At the MACE-MPA-0 (machine-learned potential) level, BaSrMg4Bi4 [P-3m1] (2 + 2 superlattice) shows an E_f of -0.60 eV per atom.